Calculated properties

| Crystal | System | Theory | Remark | Equilibrium defect charge state across the full band gap of Si0.75Ge0.25 [e] |
|---|---|---|---|---|
| Ge dangling bond (backed by three Si) with added F near the interface of SiO2 on relaxed Si0.75Ge0.25(001) | d_int = 0.6 Å (in Si0.75Ge0.25, from interface #2) | r²SCAN | one site in one model; shallow levels aren't counted; a lower structure may be missing | 0.00 |